Computed values

Formula	Symmetry	Case	Theory	Remark	Result
H diffusion along the coincidence interface between Mo (110) and Ru (0001)	-	15:16 lattice match, 24.7° rotation, strains of 3% and 0.9% in Ru	PBEsol	the same calculation in r2SCAN missed its lab check; an idealized interface	E_m of interstitial H along [-111] 0.55 eV; E_m of interstitial H along [1-12] 0.55 eV
Mo3Si	Pm-3n	He migration by the interstitial mechanism	PBEsol on rescaled r2SCAN geometries	not checked against measurements	migration barrier for 3D diffusion without ZPE correction 0.27 eV; E_m for 3D diffusion (incl. r2SCAN ZPE) 0.25 eV
IrF6 on Al/Ir-terminated IrAl(110) with 6.8 preadsorbed CH3 per nm²	-	simulation cell of 1.02 nm² in the surface plane	RPBE//rev-vdW-DF2	the same calculation in rev-vdW-DF2 missed its lab check on clean surfaces; an adsorbed state may be short-lived; the surface itself rearranges; it may split as it lands	adsorption energy difference from the bare surface (positive if weaker) 1.06 eV
IrSi	Pnma	Ir vacancy defect	RPBE + transition-state theory with r2SCAN vibrations	the same calculation in r2SCAN missed its lab check on diffusion in compounds; the perfect crystal would probably distort at 0 K; a lower path may exist; the crystal distorts easily, so it may depend on the cell; an unusually small prefactor, for which the harmonic approximation is untested	log10(D_defect,b / cm² s⁻¹) at 300 °C -27.2
beta-Ga2O3	C2/m	pair made of Mg replacing Ga and interstitial Ga, net charge +1, electron spin 1/2, host Ga site with 6 bonds to O averaging 2.00 Å, symmetry close to C1	PBEsol on HSE06 geometries	this charge is never the stable one	total spin population on the Ga atoms 0.46 electrons; total spin population on the Mg atoms 0.00 electrons; total spin population on the O atoms 0.54 electrons
transition state of the gas-phase ligand exchange NbH3Cp2 + AlCl3 → NbH2Cp2Cl + AlHCl2	-	on the S = 0 spin surface	ωB97X-D3(BJ)	-	incipient Al–H bond distance 1.60 Å; MBO of the forming Al–H bond 0.66
the reaction SiH3Cl* → SiH2Cl* + H* on Ni-terminated δ-Ni2Si(100) (axes b < a < c) precovered with 2.9 PF3 per nm²	-	1.05 nm² cell	RPBE//rev-vdW-DF2	-	saddle-point energy with respect to the gaseous reactant -0.84 eV; transition-state destabilisation relative to the clean surface, both energies referenced to the gas (positive = less stable) 0.18 eV
ZrSiO4	I41/amd	interstitial H next to interstitial H, charge -1, spin 1/2, about C1 symmetry, nucleus: O with 1 Si at 1.61 Å and 2 Zr at 2.18 to 2.19 Å, 2.19 Å from the atom with the most spin	HSE06	this charge is never the stable one	N_p↑ − N_p↓ in the atom's PAW sphere 0.002 electrons